compound & case & theory & remark & result \\
\hline
Si0.5Ge0.5(100)-(2×1), with one F on each dimer atom & etch step (*Si)2(*SiF)GeF + F(g) → (*Si)2GeF2 + *SiF• (F• breaking the Ge-Si dimer bond, from the Ge side), at a site where one Ge atom starts bonded to F at 1.74, Si at 2.40, Si at 2.41, Si at 2.46 Å, 1.22 nm² cell & r²SCAN+rVV10 & its electronic state is in doubt; one random arrangement of the alloy & germanium-fluorine distance in the transition-state geometry, for the bond that forms 1.76 Å; interatomic Ge-Si distance in the activated complex (bond cleaved by the reaction) 2.65 Å; ν$_{imag}$ of the transition state (lower bound) 70 cm^-1 \\
(111)-oriented germanium in which every top surface atom carries one H atom & etch step (*Ge)3GeF + HF(g) + HF(g) → (*Ge)2GeF2 + *GeH + HF(g) (HF breaking the Ge-Ge back bond, with a second HF as the proton's relay), supercell cross-section 1.25 nm² & r²SCAN+rVV10 & - & Ge-F distance at the transition state (a bond that the reaction forms) 2.85 Å; F-H distance at the transition state (a bond that the reaction forms) 1.23 Å; Ge-H distance at the transition state (a bond that the reaction forms) 1.75 Å; F-H distance at the transition state (a bond that the reaction breaks, shorter of two) 1.07 Å; F-H distance at the transition state (a bond that the reaction breaks, longer of two) 1.58 Å; TS bond distance of the Ge–Ge bond cleaved in the reaction 2.94 Å \\